DFT results

DFT (r2SCAN) run on Na2TaW5N8 (P6_3/mmc) finished: formation energy = -0.69 eV per atom
r2SCAN+rVV10 run on Nb3Mo11P7S14 (P321) finished: net magnetic moment μ = 0.00 μB per atom
r2SCAN+rVV10 run on ordered HgSn0.5Si0.5As2 (I-4) finished: ρ = 6.80 g/cm^3, formation energy with respect to competing phases = 31 meV atom⁻¹, cohesive energy Ec = 2.79 eV per atom, total density of states (TDOS) at EF = 0.00 per eV per atom
DFT (r2SCAN) run on KSr2VO5 (I4/mcm) finished: shear elastic modulus = 42 GPa, Young's modulus = 105 GPa
DFT (r2SCAN) run on ordered ZnSn0.5Ge0.5As2 (I-4) finished: ρ = 5.40 g/cm^3, formation energy with respect to competing phases = 6 meV atom⁻¹, cohesive energy Ec = 2.93 eV per atom
DFT (r2SCAN) run on TiTaN (P2_1/m) finished: formation energy = -1.26 eV per atom
r2SCAN+rVV10 run on TlGeAsO6(021) surface (P2/m) finished: E_vac − E_CBM (semilocal DFT) = 6.93 eV, IE (semilocal DFT) = 8.22 eV
DFT (r2SCAN) run on Sc5Ir4Ga (Pmma) finished: theoretical VBM–CBM gap = 0.00 eV
r2SCAN+U run on Cu2V4O9 (C2/c) finished: maximum on-site magnetic moment = 1.48 Bohr magnetons, spontaneous magnetization = 0.31 T, energy of the lowest non-ferromagnetic order relative to the ferromagnetic state = 6 meV per magnetic atom
OFR2 run on Pt4AlGe3 (Pmn2_1) finished: volume per atom = 16.0 Å³ per atom
DFT (r2SCAN) run on Ba4Sm2Cu5SbO14 (P4/mbm) (remark: 4f moments left out) finished: net magnetic moment μ = 0.00 μB per atom
DFT (r2SCAN) run on U4Ru7Ge6 (Im-3m) finished: maximum on-site magnetic moment = 1.87 Bohr magnetons, spontaneous magnetization = 0.27 T, abs((N_↑ − N_↓)/(N_↑ + N_↓)) at EF = 60 %, energy of the lowest non-ferromagnetic order relative to the ferromagnetic state = 25 meV per magnetic atom
r2SCAN+rVV10 run on LiBiO3 (Pnna) finished: compression modulus = 92 GPa
DFT (r2SCAN) run on double perovskite Ca2AlTaO6 finished: stabilisation energy of the self-trapped hole relative to the delocalised hole = 0.60 eV, self-trapped hole level depth = 1.72 eV
r2SCAN+rVV10 run on CsRbNa2ZrO4 (Ima2) finished: net magnetic moment μ = 0.00 μB per atom
r2SCAN+rVV10 run on Y2MgTe4 (Pnma) finished: ρ = 4.89 g/cm^3, formation energy with respect to competing phases = 33 meV atom⁻¹, cohesive energy Ec = 4.40 eV per atom
r2SCAN+rVV10 run on KTl5In6Se12 (P4/nbm) finished: formation energy = -0.74 eV per atom
DFT (r2SCAN) run on BeZnGa2As2Te2(110) surface (P222_1) finished: specific surface energy = 0.48 J/m²
DFT (r2SCAN) run on Ti3IrO(121) surface (Pnma) finished: specific surface energy = 1.98 J/m²
DFT (r2SCAN) run on NiPSe (P2_13) finished: formation energy = -0.32 eV per atom
DFT (r2SCAN) run on Cu3AuP4N8 (P-4) finished: theoretical VBM–CBM gap = 1.64 eV
DFT (r2SCAN) run on Zr9GeTe15 (P3m1) finished: formation energy = -0.98 eV per atom
DFT (r2SCAN) run on TiTa2C2 (R-3m) finished: net magnetic moment μ = 0.00 μB per atom
DFT (r2SCAN) run on perovskite YTiO3 (Pnma) finished: ⟨γ⟩_Wulff = 1.39 J/m², surface area fraction of the dominant form on the equilibrium crystal shape = 55 %, Wulff shape flatness = 1, elongation of the crystal's equilibrium form = 1.06, sphericity (Wulff construction) = 0.93, formation energy of a 5 nm nanoparticle = -3.403 eV per atom
DFT (r2SCAN) run on Hf26Nb2Mo4C19N13 (P4/mmm) finished: shear elastic modulus = 187 GPa, Young's modulus = 452 GPa
DFT (r2SCAN) run on Be4AlC2N (P3m1) finished: formation energy = -0.55 eV per atom
DFT (r2SCAN) run on NaLiCaI4 (Pnma) finished: formation energy = -1.60 eV per atom
DFT (r2SCAN) run on Zr4TlC2 (P6_3/mmc) finished: compression modulus = 126 GPa
DFT (r2SCAN) run on Ni2PtGa3(110) surface (Cmmm), non-spin-polarized finished: specific surface energy = 1.58 J/m²
DFT (r2SCAN) run on Ta3Ga7Al2 (C2/m) finished: ρ = 9.65 g/cm^3, formation energy with respect to competing phases = 8 meV atom⁻¹, cohesive energy Ec = 4.50 eV per atom, total density of states (TDOS) at EF = 0.15 per eV per atom
hybrid DFT (HSE06) run on Cs2LiAlAs2 (Pmmn) finished: theoretical VBM–CBM gap = 0.96 eV
hybrid DFT (HSE06) run on Sc2Sn3Br12 (Ia-3d) finished: theoretical VBM–CBM gap = 3.51 eV